According to r²SCAN, the TaMoN (100) surface [#129] (top layer half a layer of TaMoN, then TaMoN) has a surface energy of 3.25 J/m2.
According to r2SCAN+rVV10, a self-trapped electron polaron in Ag2InGaSe4 [#82] (remark: no self-trapped carrier was found) has a trapping energy of 0.00 eV.